Calculations on ordered Si0.5Ge0.5O2 (I-4, no. 82) with SCAN+rVV10 yield an excess enthalpy over a mechanical mixture of I-42d SiO2 and I-42d GeO2 of 12.75 meV per atom.